First-principles data

| Crystal | Space group | Case | Method | Remark | N 1s initial-state CLS (binding-energy scale, perfect-crystal reference) of one atom at a distance of 2.5 Å from the defect centre [eV] | N 1s initial-state CLS (binding-energy scale, perfect-crystal reference) of one atom at a distance of 2.8 Å from the defect centre [eV] | N 1s initial-state CLS (binding-energy scale, perfect-crystal reference) of one atom at a distance of 2.9 Å from the defect centre [eV] | N 1s initial-state CLS (binding-energy scale, perfect-crystal reference) of one atom at a distance of 3.2 Å from the defect centre [eV] | N 1s initial-state CLS (binding-energy scale, perfect-crystal reference) of one atom at a distance of 3.7 Å from the defect centre [eV] | N 1s initial-state CLS (binding-energy scale, perfect-crystal reference) of one atom at a distance of 4.0 Å from the defect centre [eV] |
|---|---|---|---|---|---|---|---|---|---|---|
| wurtzite AlN | P63mc | Ge on Al's site next to S on N's site, charge -2 | r2SCAN | such values missed their lab check | -1.65 | -2.72 | -1.99 | -0.73 | -0.57 | -0.67 |